DFT results

| formula | space group | case | theory | remark | activation energy for Zr-vacancy-mediated diffusion at equilibrium under Zr-rich conditions, referenced to the most stable site [eV] | activation energy for Zr-vacancy-mediated diffusion at equilibrium under B-rich conditions, referenced to the most stable site [eV] |
|---|---|---|---|---|---|---|
| ZrB2 | P6/mmm | dissolved V, rich limits set by the pure elements or spontaneous vacancies, ignoring other compounds | PBEsol on r2SCAN geometries | the same calculation in r2SCAN missed its lab check; may not be converged with the cell's size; this route is in doubt | 11.11 | 7.87 |